At the HSE06 level, a substitutional S impurity at the P site (S_P) in ordered In0.5Al0.5P [P-4m2] shows a d_min(S–Al), q = +1 of 2.42 angstrom, a distance of the S atom from the lattice site, charge +1 of 0.01 angstrom, a d_min(S–Al), q = -1 of 2.24 angstrom and a distance of the S atom from the lattice site, charge -1 of 0.70 angstrom.